First-principles data

rev-vdW-DF2 predicts that the formation of Al(N(CH₃)₂)3Cl* and Cu* from Al(N(CH₃)₂)3* and CuCl* on the Al-terminated (001) facet of θ-phase CuAl₂ (remark: the surface itself rearranges) has a Cu-Cl separation at the saddle point for the dissociating bond of 3.49 Å, an Al-Cl bond length in the transition state (forming bond) of 2.43 Å, a rigid-slab imaginary frequency at the first-order saddle point, given as a positive number of 37 cm-1 and a zero-point energy contribution to the forward activation barrier of 0.01 eV.